DFT results

Y3RhGa5 [#189] | r2SCAN | ⟨V_Bader⟩(Y): 15.9 Å^3 | ⟨V_Bader⟩(Rh): 22.5 Å^3 | ⟨V_Bader⟩(Ga): 21.3 Å^3
V2MnCoIr2Ga2 [#115] | r2SCAN | J_s: 0.011 T | spin polarization at the Fermi level: 40 %
LaCuO3 [#62] | r2SCAN shifted to the HSE06 gap | a-axis refractive index at 589 nm: 5.01 | index of refraction along b at a wavelength of 589 nm: 4.72 | real part of the refractive index for E ∥ c at 589 nm: 5.11
La12Ru6Sn [#204] | r2SCAN | number of electrons in occupied 5d states per La atom: 2.1 | centroid of the occupied La 5d PDOS (E_F = 0): -1.68 eV | number of electrons in occupied 4f states per La atom: 0.2 | centroid of the occupied La 4f PDOS (E_F = 0): -1.45 eV | number of electrons in occupied 4d states per Ru atom: 7.4 | centroid of the occupied Ru 4d PDOS (E_F = 0): -1.95 eV
GaPTeS3 [#1] | r2SCAN+rVV10 | electron effective mass along a direction 14° from [111]: 0.51 m0 | effective electron mass at 18° to the a direction: 0.77 m0 | electron effective mass along a direction 11° from [1−11]: 1.3 m0
AgScS2 [#160] | r2SCAN | electron effective mass in the ab plane: 0.66 m0 | electron effective mass m_e* along the c direction: 1.9 m0
SrZrTeO6 [#149] | r2SCAN shifted to the HSE06 gap | direct optical absorption onset E_onset at 1 μm⁻¹: 5.14 eV | calculated excess of the optical onset over the energy gap: 0.60 eV | direct optical absorption onset E_onset at 10 μm⁻¹: 5.69 eV | direct contribution to the absorption coefficient at 589 nm: 0.00 per μm | η_max of an ideal 0.5 μm thick solar cell (direct transitions only): 0.0 %
YAgIn [#62] | r2SCAN | formation enthalpy: -0.50 eV atom⁻¹